{"formula": "TlCdAsBr₆", "sg": "P312", "xc": "DFT-PBEsol", "compression modulus [GPa]": 17}
{"formula": "LiB₆C", "sg": "Amm2", "xc": "PET-MAD-S 1.6 (machine-learned potential)", "compression modulus [GPa]": 170}
{"formula": "Y5ScRh3Pd3", "sg": "Imm2", "xc": "DFT (r2SCAN)", "compression modulus [GPa]": 109}
{"formula": "BaLaAu₂Sn₂", "sg": "P3̄m1", "xc": "PET-OMat-S (machine-learned potential)", "compression modulus [GPa]": 50}
{"formula": "Sr2Pd2Ga", "sg": "Fdd2", "xc": "DFT-PBEsol", "compression modulus [GPa]": 56}
{"formula": "HgIn₄As₄Se", "sg": "R3m", "xc": "DFT-PBEsol", "compression modulus [GPa]": 55}
{"formula": "Hf₂As", "sg": "P6̄2m", "xc": "PET-OMAD-S (machine-learned potential)", "compression modulus [GPa]": 130}
{"formula": "SrAg₂Zn", "sg": "R3̄m", "xc": "DFT-PBEsol", "compression modulus [GPa]": 47}